An ordered monolayer of the phosphonic acid C10H6F17O3P (R-PO(OH)2 → RPO3H* + H*, R = 1H,1H,2H,2H-perfluorodecyl, H* on a surface anion) on unmodified HfO2(001) in the monoclinic phase (1-molecule cell, 3.79 molecules/nm²) was studied in optB88-vdW on rev-vdW-DF2 geometries (remark: not checked against measurements; includes a rearrangement of the surface), where its monolayer formation energy per molecule from the uncoated substrate and the vapor (negative values favorable) equals -4.80 eV.
Within BEEF-vdW on rev-vdW-DF2 geometries, an ordered monolayer of the phosphonic acid C8H19O3P (R-PO(OH)2 → RPO3* + H2, R = octyl) on pristine (0001) facet of Ru (1-molecule cell, 3.17 molecules/nm²) (remark: not checked against measurements) is found to have a monolayer formation energy per molecule from the uncoated substrate and the vapor (negative values favorable) of -1.89 eV and a bare-substrate work function of 5.23 eV.
An ordered monolayer of the carboxylic acid C9H18O2 (R-COOH → RCOO* + ½ H2, R = octyl) on bare TiN(100) (4.48 molecules per nm², 2 per cell) was studied in rev-vdW-DF2 (remark: not checked against measurements), where its monolayer formation energy per molecule from the uncoated substrate and the vapor (negative values favorable) equals -2.90 eV, its ΔE_rxn per unit area (vs uncoated surface + gas, negative if exothermic) equals -13.0 eV/nm² and its bare-substrate work function equals 3.19 eV.
An ordered monolayer of the phosphonic acid C4H11O3P (R-PO(OH)2 → RPO3H* + H*, R = butyl, H* on a surface anion) on unmodified ZrO2(-111) in the monoclinic phase (1-molecule cell, 2.25 molecules/nm²) was studied in optB88-vdW on rev-vdW-DF2 geometries (remark: not checked against measurements; protons moved, so the layer isn't quite the equation's product), where its monolayer formation energy per molecule from the uncoated substrate and the vapor (negative values favorable) equals -4.01 eV.